Calculated properties

| crystal | symmetry | functional | result |
|---|---|---|---|
| triclinic InBi$_{2}$AsTa$_{4}$O$_{16}$ | P1, #1 | DFT (PBEsol) | Hill shear modulus 61.17 GPa; Young's modulus (Voigt–Reuss–Hill average) 156.3 GPa; highest Γ-point phonon frequency of the simulation cell 889.6 cm^-1; enthalpy of mixing ΔH$_{mix}$ from the P$\bar{1}$ end members InBiTa$_{2}$O$_{8}$ and BiAsTa$_{2}$O$_{8}$ 5.862 meV/atom; ν$_{H}$ 0.278; polycrystalline longitudinal sound velocity 4.815 km/s |
| monoclinic Pd$_{2}$Cu$_{3}$ intermetallic | C2/m, #12 | hybrid DFT (HSE06) | volume 13 Å³/atom |